Simulation summary

compound, case, method, remark, dissociation energy D_0 [eV]
the gas-phase dissociation TaCl4(hfac)⁻ → TaCl3(hfac) + Cl⁻, hfac: hexafluoroacetylacetonato, ωB97M-V//ωB97X-D3(BJ), not checked against measurements, 3.12